First-principles data

optB88-vdW predicts that Se2Ti [#186] (under biaxial strain of +1.6% in the (0001) plane, other dimensions fixed) (remark: without LO-TO splitting) has a top zone-centre optical mode of 286 1/cm.